Relaxed structures from a DFT study of Ir on W's site at the ⟨100⟩ edge dislocation in W (Im-3m)

They can include metastable forms and reference structures, such as a clean host or a free molecule. Learned potentials proposed many of the starting structures, and made any amorphous part.

The defect in the dipole's cell (IrW587), relaxed in PBEsol with the first 382 atoms held:
588
Lattice="33.445 0 0 0.0809 31.2054 2.2307 0 0 8.9226" pbc="T T T"
W 2.45 0.112 2.232
W 15.821 0.064 2.232
W 5.795 0.27 2.232
W 12.425 0.322 2.232
W 9.115 0.389 2.233
W 24.232 1.835 2.231
W 20.968 1.888 2.232
W 27.504 1.912 2.231
W 30.802 2.045 2.232
W 17.658 2.068 2.232
W 0.664 2.185 2.232
W 3.999 2.333 2.232
W 14.274 2.309 2.232
W 7.396 2.539 2.232
W 10.779 2.627 2.232
W 22.636 4.068 2.231
W 25.859 4.076 2.231
W 19.402 4.161 2.232
W 29.096 4.163 2.231
W 16.137 4.323 2.232
W 32.348 4.284 2.231
W 2.171 4.414 2.232
W 12.809 4.541 2.233
W 5.481 4.56 2.232
W 8.957 4.834 2.232
W 21.084 6.326 2.231
W 24.266 6.288 2.231
W 27.449 6.329 2.231
W 17.896 6.437 2.232
W 30.641 6.422 2.231
W 0.392 6.541 2.232
W 14.69 6.59 2.232
W 3.595 6.667 2.232
W 11.393 6.681 2.233
W 6.807 6.814 2.232
W 22.718 8.534 2.231
W 25.854 8.534 2.232
W 19.59 8.608 2.232
W 28.993 8.598 2.231
W 16.487 8.743 2.232
W 32.126 8.707 2.232
W 1.792 8.837 2.232
W 13.454 8.913 2.232
W 4.85 8.987 2.232
W 7.802 9.185 2.233
W 10.563 9.183 2.232
W 21.205 10.814 2.231
W 24.3 10.77 2.231
W 27.401 10.803 2.231
W 18.135 10.932 2.232
W 30.495 10.9 2.231
W 0.12 11.032 2.232
W 15.109 11.109 2.232
W 3.159 11.185 2.232
W 12.132 11.34 2.232
W 6.156 11.366 2.233
W 9.147 11.52 2.232
W 31.969 13.237 2.232
W 16.683 13.304 2.232
W 1.557 13.392 2.232
W 13.679 13.516 2.232
W 4.576 13.559 2.232
W 7.603 13.698 2.233
W 10.657 13.694 2.232
W 33.437 15.603 2.232
W 15.21 15.702 2.232
W 3.022 15.76 2.233
W 6.063 15.893 2.233
W 9.124 15.944 2.233
W 12.184 15.875 2.233
W 1.46 17.969 2.232
W 4.512 18.101 2.233
W 13.72 18.072 2.232
W 7.584 18.179 2.233
W 10.661 18.172 2.233
W 2.935 20.306 2.233
W 6.028 20.403 2.233
W 9.13 20.437 2.233
W 12.224 20.392 2.233
W 4.436 22.608 2.233
W 7.576 22.673 2.232
W 10.712 22.672 2.233
W 2.789 24.784 2.233
W 5.981 24.877 2.233
W 9.164 24.918 2.233
W 12.345 24.88 2.233
W 1.082 26.922 2.233
W 4.334 27.044 2.233
W 14.027 27.045 2.232
W 7.571 27.131 2.233
W 10.794 27.138 2.233
W 32.765 29.021 2.232
W 15.771 29.138 2.232
W 2.628 29.161 2.232
W 5.926 29.295 2.233
W 12.462 29.318 2.232
W 9.198 29.371 2.233
W 17.608 31.142 2.232
W 30.98 31.095 2.232
W 0.782 0.036 4.463
W 4.119 0.189 4.463
W 14.101 0.205 4.463
W 7.46 0.346 4.463
W 10.766 0.388 4.463
W 22.601 1.844 4.462
W 25.863 1.861 4.462
W 19.317 1.969 4.462
W 29.15 1.976 4.462
W 32.454 2.115 4.462
W 15.971 2.182 4.463
W 2.324 2.257 4.463
W 5.684 2.424 4.463
W 12.457 2.529 4.462
W 9.075 2.605 4.463
W 21.022 4.102 4.462
W 24.245 4.059 4.462
W 27.475 4.113 4.462
W 17.77 4.238 4.462
W 30.719 4.221 4.462
W 0.532 4.348 4.462
W 14.488 4.428 4.463
W 3.808 4.481 4.462
W 7.179 4.674 4.463
W 10.594 4.912 4.462
W 22.674 6.297 4.462
W 25.855 6.3 4.462
W 19.489 6.374 4.462
W 29.042 6.37 4.462
W 16.29 6.512 4.463
W 32.237 6.48 4.462
W 1.988 6.603 4.462
W 5.187 6.731 4.463
W 13.061 6.655 4.463
W 8.479 6.904 4.462
W 24.284 8.525 4.462
W 21.151 8.563 4.462
W 27.423 8.559 4.462
W 30.56 8.65 4.462
W 18.032 8.67 4.462
W 0.24 8.77 4.463
W 14.951 8.826 4.463
W 3.329 8.908 4.463
W 11.968 9.009 4.462
W 6.335 9.067 4.464
W 9.197 9.36 4.463
W 22.75 10.782 4.462
W 25.85 10.777 4.462
W 28.95 10.845 4.462
W 19.666 10.865 4.462
W 16.614 11.014 4.463
W 32.033 10.962 4.462
W 1.644 11.107 4.463
W 13.614 11.212 4.463
W 4.661 11.273 4.463
W 7.637 11.475 4.463
W 10.658 11.481 4.463
W 0.043 13.313 4.463
W 15.179 13.408 4.463
W 3.068 13.475 4.463
W 6.085 13.639 4.463
W 12.176 13.619 4.463
W 9.13 13.722 4.463
W 1.507 15.683 4.463
W 4.54 15.831 4.463
W 13.7 15.797 4.463
W 7.59 15.933 4.464
W 10.656 15.926 4.463
W 2.984 18.04 4.463
W 12.194 18.133 4.463
W 6.046 18.15 4.464
W 9.123 18.187 4.464
W 4.48 20.361 4.463
W 7.579 20.429 4.463
W 10.68 20.424 4.464
W 2.869 22.557 4.463
W 6.007 22.647 4.463
W 12.279 22.643 4.463
W 9.146 22.681 4.463
W 4.387 24.836 4.464
W 7.574 24.906 4.463
W 10.756 24.91 4.463
W 2.711 26.986 4.463
W 5.955 27.093 4.463
W 9.185 27.148 4.463
W 12.408 27.104 4.463
W 0.975 29.091 4.463
W 4.28 29.231 4.463
W 14.113 29.237 4.463
W 7.566 29.345 4.463
W 10.829 29.363 4.463
W 32.647 31.17 4.463
W 2.45 0.112 6.693
W 15.821 0.064 6.694
W 5.795 0.27 6.694
W 12.425 0.322 6.694
W 9.115 0.389 6.694
W 24.232 1.835 6.693
W 20.968 1.888 6.693
W 27.504 1.912 6.693
W 30.802 2.045 6.693
W 17.658 2.068 6.693
W 0.664 2.185 6.693
W 3.999 2.333 6.693
W 14.274 2.309 6.694
W 7.396 2.539 6.694
W 10.779 2.627 6.694
W 22.636 4.068 6.693
W 25.859 4.076 6.693
W 19.402 4.161 6.693
W 29.096 4.163 6.693
W 16.137 4.323 6.693
W 32.348 4.284 6.693
W 2.171 4.414 6.693
W 12.809 4.541 6.694
W 5.481 4.56 6.694
W 8.957 4.834 6.694
W 21.084 6.326 6.693
W 24.266 6.288 6.693
W 27.449 6.329 6.693
W 17.896 6.437 6.693
W 30.641 6.422 6.693
W 0.392 6.541 6.693
W 14.69 6.59 6.693
W 3.595 6.667 6.693
W 11.393 6.681 6.694
W 6.807 6.814 6.693
W 22.718 8.534 6.693
W 25.854 8.534 6.693
W 19.59 8.608 6.693
W 28.993 8.598 6.693
W 16.487 8.743 6.693
W 32.126 8.707 6.693
W 1.792 8.837 6.693
W 13.454 8.913 6.693
W 4.85 8.987 6.694
W 7.802 9.185 6.694
W 10.563 9.183 6.694
W 21.205 10.814 6.693
W 24.3 10.77 6.692
W 27.401 10.803 6.693
W 18.135 10.932 6.693
W 30.495 10.9 6.693
W 0.12 11.032 6.693
W 15.109 11.109 6.693
W 3.159 11.185 6.693
W 12.132 11.34 6.693
W 6.156 11.366 6.694
W 9.147 11.52 6.694
W 31.969 13.237 6.693
W 16.683 13.304 6.693
W 1.557 13.392 6.693
W 13.679 13.516 6.694
W 4.576 13.559 6.694
W 7.603 13.698 6.694
W 10.657 13.694 6.694
W 33.437 15.603 6.694
W 15.21 15.702 6.693
W 3.022 15.76 6.694
W 6.063 15.893 6.694
W 9.124 15.944 6.694
W 12.184 15.875 6.694
W 1.46 17.969 6.694
W 4.512 18.101 6.694
W 13.72 18.072 6.694
W 7.584 18.179 6.694
W 10.661 18.172 6.694
W 2.935 20.306 6.694
W 6.028 20.403 6.694
W 9.13 20.437 6.694
W 12.224 20.392 6.694
W 4.436 22.608 6.694
W 7.576 22.673 6.694
W 10.712 22.672 6.694
W 2.789 24.784 6.694
W 5.981 24.877 6.694
W 9.164 24.918 6.694
W 12.345 24.88 6.694
W 1.082 26.922 6.694
W 4.334 27.044 6.694
W 14.027 27.045 6.694
W 7.571 27.131 6.694
W 10.794 27.138 6.694
W 32.765 29.021 6.693
W 15.771 29.138 6.694
W 2.628 29.161 6.694
W 5.926 29.295 6.694
W 12.462 29.318 6.694
W 9.198 29.371 6.694
W 17.608 31.142 6.693
W 30.98 31.095 6.693
W 0.782 0.036 8.924
W 4.119 0.189 8.924
W 14.101 0.205 8.925
W 7.46 0.346 8.925
W 10.766 0.388 8.925
W 22.601 1.844 8.924
W 25.863 1.861 8.924
W 19.317 1.969 8.924
W 29.15 1.976 8.924
W 32.454 2.115 8.924
W 15.971 2.182 8.924
W 2.324 2.257 8.924
W 5.684 2.424 8.925
W 12.457 2.529 8.924
W 9.075 2.605 8.925
W 21.022 4.102 8.924
W 24.245 4.059 8.924
W 27.475 4.113 8.924
W 17.77 4.238 8.924
W 30.719 4.221 8.924
W 0.532 4.348 8.924
W 14.488 4.428 8.925
W 3.808 4.481 8.924
W 7.179 4.674 8.924
W 10.594 4.912 8.924
W 22.674 6.297 8.924
W 25.855 6.3 8.924
W 19.489 6.374 8.924
W 29.042 6.37 8.923
W 16.29 6.512 8.924
W 32.237 6.48 8.924
W 1.988 6.603 8.924
W 5.187 6.731 8.925
W 13.061 6.655 8.925
W 8.479 6.904 8.924
W 24.284 8.525 8.924
W 21.151 8.563 8.924
W 27.423 8.559 8.924
W 30.56 8.65 8.924
W 18.032 8.67 8.924
W 0.24 8.77 8.924
W 14.951 8.826 8.924
W 3.329 8.908 8.924
W 11.968 9.009 8.924
W 6.335 9.067 8.925
W 9.196 9.36 8.925
W 22.75 10.782 8.924
W 25.85 10.777 8.924
W 28.95 10.845 8.924
W 19.666 10.865 8.924
W 16.614 11.014 8.925
W 32.033 10.962 8.924
W 1.644 11.107 8.925
W 13.614 11.212 8.924
W 4.661 11.273 8.925
W 7.637 11.475 8.925
W 10.658 11.481 8.925
W 0.043 13.313 8.925
W 15.179 13.408 8.924
W 3.068 13.475 8.924
W 6.085 13.639 8.925
W 12.176 13.619 8.925
W 9.13 13.722 8.925
W 1.507 15.683 8.924
W 4.54 15.831 8.924
W 13.7 15.797 8.924
W 7.59 15.933 8.924
W 10.656 15.926 8.924
W 2.984 18.04 8.924
W 12.194 18.133 8.924
W 6.046 18.15 8.924
W 9.123 18.187 8.924
W 4.48 20.361 8.924
W 7.579 20.429 8.924
W 10.68 20.424 8.924
W 2.869 22.557 8.924
W 6.007 22.647 8.924
W 12.279 22.643 8.924
W 9.146 22.681 8.924
W 4.387 24.836 8.924
W 7.574 24.906 8.924
W 10.756 24.91 8.924
W 2.711 26.986 8.924
W 5.955 27.093 8.924
W 9.185 27.148 8.924
W 12.408 27.104 8.924
W 0.975 29.091 8.924
W 4.28 29.231 8.924
W 14.113 29.237 8.924
W 7.566 29.345 8.924
W 10.829 29.363 8.924
W 32.647 31.17 8.924
W 22.768 13.036 2.231
W 25.845 13.027 2.231
W 19.71 13.137 2.232
W 28.917 13.105 2.231
W 21.245 15.334 2.232
W 24.305 15.263 2.233
W 27.368 15.309 2.232
W 30.409 15.445 2.232
W 18.22 15.508 2.232
W 22.773 17.519 2.23
W 25.826 17.508 2.231
W 28.853 17.647 2.232
W 19.755 17.702 2.233
W 31.872 17.815 2.232
W 16.75 17.906 2.231
W 24.289 19.695 2.212
W 27.27 19.839 2.227
W 21.315 19.886 2.228
W 30.268 20.021 2.23
W 18.332 20.104 2.23
W 33.308 20.175 2.232
W 15.299 20.276 2.232
W 22.899 22.061 2.236
W 28.566 22.221 2.232
W 20.003 22.299 2.232
W 31.631 22.37 2.233
W 1.301 22.5 2.231
W 16.952 22.464 2.233
W 13.842 22.597 2.231
W 26.596 24.39 2.224
W 29.824 24.539 2.23
W 18.742 24.617 2.23
W 33.034 24.666 2.232
W 15.534 24.768 2.232
W 24.461 26.37 2.232
W 27.94 26.643 2.23
W 20.612 26.674 2.23
W 31.254 26.791 2.232
W 17.292 26.883 2.231
W 22.649 28.578 2.231
W 26.03 28.664 2.229
W 19.152 28.9 2.23
W 29.426 28.872 2.231
W 24.314 30.817 2.231
W 21.004 30.886 2.232
W 27.632 30.935 2.23
W 25.628 22.027 2.263
W 22.017 24.523 2.253
W 24.306 13.019 4.462
W 21.235 13.074 4.462
W 27.383 13.055 4.462
W 18.192 13.213 4.462
W 30.446 13.165 4.462
W 22.773 15.282 4.462
W 25.838 15.273 4.462
W 19.73 15.416 4.462
W 28.89 15.374 4.462
W 31.923 15.523 4.463
W 16.716 15.606 4.462
W 24.3 17.494 4.462
W 21.256 17.595 4.462
W 27.344 17.565 4.462
W 30.362 17.731 4.462
W 18.254 17.805 4.462
W 33.387 17.895 4.462
W 15.24 17.997 4.463
W 22.777 19.731 4.462
W 25.794 19.731 4.462
W 28.767 19.933 4.462
W 19.828 20.006 4.463
W 31.783 20.1 4.462
W 1.395 20.245 4.463
W 16.822 20.194 4.462
W 13.766 20.341 4.463
W 24.239 21.831 4.462
W 27.109 22.139 4.461
W 21.47 22.215 4.463
W 30.106 22.298 4.462
W 18.479 22.384 4.463
W 33.19 22.438 4.462
W 15.399 22.536 4.463
W 24.934 24.304 4.463
W 28.237 24.479 4.462
W 20.358 24.558 4.462
W 31.435 24.604 4.463
W 1.19 24.727 4.463
W 17.139 24.695 4.462
W 13.941 24.832 4.463
W 22.837 26.288 4.463
W 26.241 26.53 4.462
W 29.616 26.726 4.462
W 18.937 26.783 4.462
W 32.896 26.858 4.462
W 15.659 26.968 4.463
W 24.353 28.603 4.462
W 20.971 28.68 4.463
W 27.742 28.782 4.462
W 31.102 28.949 4.462
W 17.456 29.025 4.462
W 22.663 30.819 4.462
W 25.968 30.86 4.462
W 19.328 31.001 4.462
W 29.309 31.016 4.462
W 22.768 13.035 6.693
W 25.845 13.027 6.693
W 19.71 13.137 6.693
W 28.917 13.105 6.692
W 21.245 15.334 6.692
W 24.305 15.263 6.691
W 27.368 15.309 6.692
W 30.409 15.445 6.692
W 18.22 15.508 6.693
W 22.773 17.52 6.694
W 25.826 17.507 6.692
W 28.853 17.647 6.692
W 19.755 17.702 6.691
W 31.872 17.815 6.693
W 16.75 17.906 6.693
W 24.289 19.695 6.712
W 27.27 19.839 6.696
W 21.315 19.886 6.697
W 30.267 20.022 6.695
W 18.332 20.104 6.695
W 33.308 20.175 6.693
W 15.299 20.276 6.693
W 25.628 22.027 6.659
W 22.899 22.062 6.687
W 28.565 22.221 6.692
W 20.003 22.299 6.693
W 31.631 22.37 6.692
W 1.301 22.5 6.694
W 16.952 22.464 6.692
W 13.842 22.598 6.694
W 26.596 24.391 6.701
W 22.016 24.523 6.671
W 29.824 24.539 6.695
W 18.742 24.617 6.695
W 33.034 24.666 6.694
W 15.534 24.768 6.693
W 24.461 26.37 6.692
W 27.94 26.643 6.695
W 20.612 26.674 6.694
W 31.254 26.791 6.694
W 17.292 26.883 6.694
W 22.649 28.578 6.693
W 26.03 28.664 6.694
W 19.152 28.9 6.694
W 29.426 28.872 6.694
W 24.314 30.817 6.693
W 21.004 30.886 6.693
W 27.632 30.935 6.694
W 24.306 13.019 8.923
W 21.235 13.074 8.924
W 27.384 13.055 8.923
W 18.192 13.213 8.924
W 30.446 13.166 8.924
W 22.772 15.28 8.923
W 25.838 15.27 8.923
W 19.729 15.413 8.923
W 28.891 15.371 8.923
W 31.923 15.525 8.924
W 16.716 15.607 8.924
W 24.298 17.477 8.923
W 27.352 17.548 8.923
W 21.25 17.585 8.923
W 30.363 17.731 8.924
W 18.254 17.806 8.923
W 33.387 17.895 8.923
W 15.24 17.997 8.924
W 22.763 19.716 8.924
W 25.806 19.699 8.923
W 28.764 19.937 8.923
W 19.828 20.011 8.924
W 31.783 20.103 8.923
W 1.395 20.245 8.924
W 16.822 20.198 8.924
W 13.766 20.342 8.924
Ir 24.298 21.789 8.922
W 27.045 22.134 8.923
W 21.542 22.205 8.924
W 30.079 22.299 8.924
W 18.508 22.385 8.924
W 33.183 22.437 8.924
W 15.407 22.536 8.924
W 24.851 24.291 8.924
W 20.378 24.543 8.923
W 28.225 24.47 8.923
W 31.435 24.601 8.924
W 1.191 24.727 8.924
W 17.141 24.693 8.924
W 13.941 24.832 8.924
W 22.84 26.275 8.925
W 26.229 26.513 8.924
W 29.612 26.72 8.924
W 18.942 26.774 8.923
W 32.895 26.857 8.924
W 15.66 26.967 8.924
W 24.348 28.6 8.923
W 20.973 28.68 8.924
W 27.734 28.774 8.923
W 31.102 28.948 8.924
W 17.458 29.024 8.924
W 22.663 30.819 8.923
W 25.969 30.86 8.924
W 19.329 31.002 8.924
W 29.309 31.015 8.924
